Computed values

Q: What does DFT-PBEsol give for Ge3Si5 in Cm (+1% uniaxial strain along [100])?
A: The cell parameter a is 13.05 angstrom, the length of lattice vector b is 3.897 angstrom, the lattice parameter c is 6.734 angstrom, the density is 3.530 g/cm³, the mean nearest-neighbor separation is 2.371 angstrom and the min. Si–1NN distance is 2.344 angstrom.

Q: What does DFT-PBE give for PbTi2SnO6 in P4/mmm?
A: The cell parameter a is 3.958 angstrom, the lattice parameter c is 7.915 angstrom, the density is 6.932 g/cm³ and the mean nearest-neighbor separation is 2.139 angstrom.

Q: What does DFT-PBE give for SnSb2P2I2 in R3m?
A: The cell parameter a is 3.944 angstrom, the lattice parameter c is 45.23 angstrom, the density is 5.544 g/cm³ and the mean nearest-neighbor separation is 2.889 angstrom.

Q: What does DFT-PBE give for SiO2 in C2?
A: The cell parameter a is 7.664 angstrom, the length of lattice vector b is 12.06 angstrom, the lattice parameter c is 4.960 angstrom, the density is 1.903 g/cm³, the mean nearest-neighbor separation is 1.628 angstrom and the lattice parameter β (conventional cell) is 113.8 °.
As measured, SiO2 (hexagonal quartz-like) has a density of 2.65 g/cm³.

Q: What does DFT-r2SCAN give for IrCu3Al8 in C222?
A: The cell parameter a is 4.861 angstrom, the length of lattice vector b is 8.464 angstrom, the lattice parameter c is 8.605 angstrom, the density is 5.616 g/cm³, the mean nearest-neighbor separation is 2.521 angstrom and the min. Ir–1NN distance is 2.430 angstrom.

Task: estimate the DFT-PBEsol result for RuCoSi4 in R-3m (at a pressure of 5 GPa).
Answer: cell parameter a 3.709 angstrom, lattice parameter c 20.05 angstrom, density 5.679 g/cm³, mean nearest-neighbor separation 2.283 angstrom, min. Si–1NN distance 2.232 angstrom and distance from Si to its farthest first-shell neighbor 2.704 angstrom

Q: What does DFT-PBEsol give for In3GaP3As in R3m?
A: The cell parameter a is 4.115 angstrom, the lattice parameter c is 40.47 angstrom, the density is 4.885 g/cm³, the mean nearest-neighbor separation is 2.488 angstrom, the min. P–1NN distance is 2.356 angstrom and the distance from P to its farthest first-shell neighbor is 2.547 angstrom.

Q: What does DFT-PBEsol give for MnTe in Fm-3m (spins alternating (111) planes)?
A: The cell parameter a is 5.659 angstrom, the density is 6.691 g/cm³ and the mean nearest-neighbor separation is 2.829 angstrom.
When MnTe (hexagonal, P63/mmc) is measured, the density is 6 g/cm³ (298 K).

Q: What does DFT-PBE give for ordered Mg0.5Zn0.5 in P6_3/mmc?
A: The cell parameter a is 5.293 angstrom, the lattice parameter c is 8.990 angstrom, the density is 4.096 g/cm³, the mean nearest-neighbor separation is 2.779 angstrom and the closest interatomic contact involving zinc is 2.568 angstrom.

Task: estimate the DFT-PBE result for HfTi2Ni3Sn3 in Imm2 (uniaxial strain ε = +0.8% along [001]).
Answer: cell parameter a 4.240 angstrom, length of lattice vector b 12.71 angstrom, lattice parameter c 6.062 angstrom, density 8.196 g/cm³, mean nearest-neighbor separation 2.574 angstrom and min. Ni–1NN distance 2.556 angstrom

Task: estimate the DFT-r2SCAN result for BaPbSr2Hf4O12 in I4/mmm.
Answer: cell parameter a 5.830 angstrom, lattice parameter c 16.50 angstrom, density 8.444 g/cm³, mean nearest-neighbor separation 2.223 angstrom, min. O–1NN distance 2.044 angstrom and distance from O to its farthest first-shell neighbor 2.080 angstrom

Q: What does DFT-r2SCAN give for W3Ge2Si4 in Fmm2 (-0.8% biaxial strain in the (010) plane)?
A: The cell parameter a is 4.561 angstrom, the length of lattice vector b is 13.84 angstrom, the lattice parameter c is 7.863 angstrom, the density is 10.83 g/cm³, the mean nearest-neighbor separation is 2.594 angstrom and the min. Si–1NN distance is 2.569 angstrom.